* dimerized (100) surface of Si0.5Ge0.5 with (2×1) periodicity and one hydrogen atom adsorbed on each dimer atom, O atom (bonded to 2 Si of the surface) of reacted N2O (split into N2 (with no bond to the surface) and O (on Si)), surface coverage 0.82 nm⁻²: HSE06 ΔSCF on r²SCAN+rVV10 geometries (remark: not checked against measurements; one random arrangement of the alloy; other products may be lower) O 1s CLS vs. N-bonded O in gas-phase N2O -5.94 eV
* polar orthorhombic (Pca21) Hf0.5Zr0.5O2 with Ba on 3.12% of the cation sites and compensating vacancies on 1.56% of the O sites, (111) film at -2% biaxial strain, one quasi-random Zr16Hf15BaO63 cell, single domain, axis 1 the long one and 3 along the polarization as counted from fluorite: r²SCAN+rVV10 (remark: not checked against measurements) d33,eff of a clamped film along the film normal -3.84 pm/V
* sapphire (Al2O3), zinc on the aluminum site, charge +1, spin 1, about C3 symmetry, nucleus: Al with 6 O at 1.84 to 1.99 Å, 1.99 Å from the atom with the most spin: hybrid DFT (HSE06) ²⁷Al quadrupolar coupling constant 4.22 MHz, quadrupole asymmetry parameter 0.00, spin density integrated over the atom's Voronoi cell -0.008 electrons, atomic s spin population ρs (PAW sphere) -0.002 electrons, integrated p spin density inside the atomic PAW sphere -0.004 electrons, d-orbital spin population in the atom's PAW sphere -0.002 electrons
* monoclinic ZrO2(-111) hydroxylated to 4.5 bridged OH groups/nm², C atom (in C2H7NOZr; bonded to 3 H and N; one of 2 alike) of the adsorbed product of the step (O)2Zr(NMe2)2* + H2O → (O)2Zr(NMe2)(OH)* + HNMe2 (earlier: Zr(NMe2)4 binds at O-H and loses NMe2 as HNMe2, then the grafted group loses NMe2 as HNMe2 to another O-H), surface coverage 0.75 nm⁻²: PBEsol ΔSCF on r²SCAN+rVV10 geometries (remark: not checked against measurements; the product may have lower forms) C 1s core-level shift relative to C bonded to 3 H and N in gas-phase Zr(NMe2)4 -1.27 eV
* Ir(111) slab with a p(2×2) array of O adatoms in threefold fcc positions (¼ monolayer), C atom (in C9H15Pt; bonded to 3 H and Pt; 4.0 Å above the adsorbate-free surface's top heavy atom; one of 2 alike) of the adsorbed product of the step Pt(MeCp)Me3 → C9H15Pt* + H* (Pt(MeCp)Me3 dissociates at a C-H bond of the ring's methyl), surface coverage 0.98 nm⁻²: PBEsol ΔSCF on r²SCAN+rVV10 geometries (remark: not checked against measurements; the product may have lower forms; a charge-transfer final state, so the main line may lie higher) C 1s BE shift (adsorbate-free surface WF added, ref. C bonded to 3 H and Pt in MeCpPtMe3 gas) 0.30 eV
* Al in Fm-3m, cubic, brittle cleavage along a (111) sheet of Mo solutes occupying Al lattice sites, molybdenum sheet concentration 3.63/nm², equivalent to 1 in every 4 primitive planar cells, neutral supercell, split at an interlayer distance of 2.30 Å: RPBE on rescaled r²SCAN geometries (remark: not checked against measurements) relaxed work of separation W_sep (both surfaces combined) 1.783 J/m^2
* gaseous Ru(C6H6), name: (benzene)ruthenium: binary-encounter-Bethe (BEB) theory on Hartree-Fock orbitals with an ωB97M-V threshold (remark: not checked against measurements; Hartree-Fock's electronic state may differ from DFT's) maximum total electron ionization cross section σ_max 20.5 Å², electron ionization (EI) cross-section peak energy 71 eV
* B33 TiNi in Cmcm, orthorhombic, relaxed using the r2SCAN functional, a the shortest axis and b the longest: DFT-PBEsol ballistic-limit conductance per cross-sectional area, current crossing the (001) plane 0.374 ×10¹⁵ S/m², ballistic-limit conductance per cross-sectional area, current crossing the (100) plane 0.374 ×10¹⁵ S/m², ballistic-limit conductance per cross-sectional area, current crossing the (010) plane 0.330 ×10¹⁵ S/m², ballistic-limit conductance per cross-sectional area, current crossing the (110) plane 0.372 ×10¹⁵ S/m², ballistic-limit conductance per cross-sectional area, current crossing the (101) plane 0.407 ×10¹⁵ S/m², ballistic-limit conductance per cross-sectional area, current crossing the (011) plane 0.364 ×10¹⁵ S/m²
* CH3CCH2 adsorbed on Co(0001): rev-vdW-DF2 (remark: some starts fell apart, so it may be short-lived) shortest C–Co bond length between adsorbate and surface 1.93 angstrom, shortest H–Co bond length between adsorbate and surface 1.77 angstrom, longest C-H bond length in the adsorbate 1.16 angstrom, largest C-C bond length inside the adsorbate 1.51 angstrom
* low-density a-InGaZnO4 model with ρ = 5.53 g·cm⁻³, O atom (neighbours Ga at 1.85 Å (which has 4 O), Zn at 2.04 Å (3 O), Zn at 2.05 Å (5 O), In at 2.14 Å (5 O)), pristine structure from quench run 3: DFT (r2SCAN) (remark: not checked against measurements; a learned potential made the glass) initial-state chemical shift of the O 1s binding energy from its mean in the defect-free film 0.62 eV
* amorphous form of Ga2O3, O atom (neighbours Ga at 1.83 Å (which has 4 O), Ga at 1.87 Å (5 O), Ga at 2.21 Å (5 O); 2.31 Å from the defect) at interstitial H (charge 0; as unbonded H; nearest metals Ga at 2.4 Å, Ga at 2.4 Å, Ga at 2.5 Å, Ga at 2.7 Å and Ga at 3.0 Å): LAK on r²SCAN geometries (remark: a learned potential made the glass; this form is never the stable one in HSE06) s contribution to the local spin moment in the PAW sphere 0.004 electrons, p component of the local spin magnetization in the PAW sphere 0.061 electrons
* methylated amorphous SiO2 (a model of SiOCH), with 2.8 Si-CH3 and 1.4 OH per nm², reaction CoCp(CO)2 → Co(C5H5)(CO)* + CO (CoCp(CO)2 = dicarbonyl(cyclopentadienyl)cobalt) at a full inhibitor layer of bis(dimethylamino)dimethylsilane (bound by SiMe2(NMe2)2 + H* → SiC4H12N* + C2H7N; 0.7 per nm²), 1.45 nm² cell: rev-vdW-DF2//r²SCAN+rVV10 (remark: not checked against measurements; one patch of a glass that a learned potential made; the slab may have a lower form) energy of the transition state with respect to the separated reactants 2.14 eV, barrier height measured from the adsorbed state 2.64 eV, increase in TS energy caused by the inhibitor, relative to the uninhibited surface, each at its best site 0.85 eV, E(adsorbed products) − E(separated reactants) 1.93 eV, reaction energy from the separated reactants to the separated products 2.06 eV
* gaseous PtOBr⁻, triplet, anion of: bromooxoplatinum: PBE0-D3(BJ)//ωB97X-D3(BJ) (remark: the singlet is spin-contaminated, so the true gap is probably about twice this) singlet–triplet splitting ΔEST (singlet minus triplet, no ZPE) 0.31 eV
* organosilicate glass (SiCOH) with two methyl groups to three Si (modelled as Si27C18O45H54), one Cl2 molecule, at one cell's lowest site, centred 1.96 Å from the nearest atom of the undisturbed glass, closest contact Cl to H 2.74 Å: r²SCAN on r²SCAN+rVV10 geometries (remark: not checked against measurements; the glass is a bond-switching model; for the intact gas, which may also react with the glass) incorporation energy E_inc (free-gas reference, negative means bound) 0.03 eV
* monoclinic HfO2 in P21/c, Ti on Hf's site next to a vacancy of O, charge -1, spin 1/2, on the O site with 3 Hf at a mean 2.08 Å, about C1 symmetry: PBEsol on HSE06 geometries spin population summed over all Hf atoms 0.01 electrons, spin population summed over all O atoms 0.12 electrons, spin population summed over all Ti atoms 0.87 electrons
* bond-breaking step that turns adsorbed Si2H6 into adsorbed SiH3SiH2 plus hydrogen adatom on Co/Si-terminated CoSi(100): RPBE//rev-vdW-DF2 (remark: not checked against measurements) surface reaction energy ΔE, each adsorbate in its own cell -0.41 eV
* amorphous TiO2 with 4.1 OH per nm², bis(cyclopentadienyl)dihydridomolybdenum adsorbed, 1.46 nm² cell: optB88-vdW//r²SCAN+rVV10 (remark: not checked against measurements; one patch of a glass that a learned potential made) adsorption energy for molecular (undissociated) adsorption, negative if favorable -1.51 eV
* CH3OH adsorbed on Si-terminated IrSi(011) (axes b < a < c): detailed balance with unit sticking on optB88-vdW//rev-vdW-DF2 (remark: the same calculation in rev-vdW-DF2 missed its lab check on binding energies) lg(k_des/s⁻¹) at T = 200 °C 6.9, lg(k_des/s⁻¹) at T = 300 °C 8.5, lg(k_des/s⁻¹) at T = 400 °C 9.6
* the gas-phase reaction Hf(CH3O)3Cp + HOSiH2OSiH2OH → Hf(OSiH2OSiH2OH)(CH3O)3 + CpH, second reactant: a molecular model of a pair of neighbouring silanols; surface modeled: silica: r²SCAN-D4//ωB97X-D3(BJ) (remark: not checked against measurements; the new group bends back onto the metal, which a surface may not allow) enthalpy change of the reaction at 298 K -53.7 kJ mol⁻¹
* amorphous In-Ga-Zn-O (In:Ga:Zn = 1:4:1), O atom (bonded to 2 Ga and 2 Zn; 2.40 Å from the defect) at an O vacancy holding one H (charge +1; as H on metal; the missing O was bonded to 3 Ga; nearest metals Ga at 1.8 Å, Ga at 2.0 Å, Ga at 2.2 Å, Ga at 3.1 Å and Zn at 3.1 Å): LAK on r²SCAN geometries (remark: such values missed their lab check; a learned potential made the glass) ¹⁷O NMR quadrupolar coupling parameter C_Q 3.82 MHz
* clean Ru(0001) surface, reaction HfCl4 → HfCl3* + Cl* at a full inhibitor layer of C6H6 (bound by C6H6 → C6H6*; 2.5 per nm²), less one molecule per cell,, lateral cell area: 1.57 nm²: r²SCAN+rVV10 (remark: not checked against measurements; the inhibitors move aside, over an unknown barrier) E(adsorbed products) − E(separated reactants) -2.34 eV
* (0001) Al0.25Ga0.75N capped with Al2O3, Ga atom (bonded to 3 N at 2.02 to 2.04 Å and 1 Al at 2.61 Å; 1.5 Å from the defect's centre; 0.7 Å into the Al0.25Ga0.75N from the interface at the Ga face (0001) of Al0.25Ga0.75N) at an O vacancy (charge 0; 0.8 Å into the amorphous Al2O3 from the interface at the Ga face (0001) of Al0.25Ga0.75N) in a stack: PBEsol ΔSCF on HSE06 geometries (remark: atoms' shifts narrowly missed their lab check; one small model of the interface; the glass has partly ordered) ΔEB(Ga 2p) with respect to the mean EB inside the Al0.25Ga0.75N without the defect -0.51 eV, Ga 2p ΔBE (initial-state part, ref. mean BE inside Al0.25Ga0.75N without the defect) -0.29 eV, Ga 2p CLS, final-state term (zero at the mean line inside defect-free Al0.25Ga0.75N) -0.22 eV
* wurtzite Al0.75Sc0.25N with germanium substituted on 6.25% of cation sites and a compensating cation-vacancy concentration of 2.08% of cation sites, relaxed lattice parameters and positions (zero stress), one Al32Sc12Ge3N48 SQS, no configurational averaging: r²SCAN+rVV10 mass density 3.515 g/cm3, effective polar phonon frequency for E ⊥ c 608 cm⁻¹, effective frequency of polar phonons polarized along c 506 cm⁻¹
* B2H6 adsorbed on H-terminated Si(111), with one H on each top Si atom, adsorbed as the whole molecule, 0.87 per square nanometre: r²SCAN+rVV10 distortion energy of the surface on adsorption 0.00 eV, adsorbate contribution to the deformation energy 0.00 eV, E_int between the deformed adsorbate and surface -0.15 eV, nonlocal dispersion contribution to the adsorption energy -0.12 eV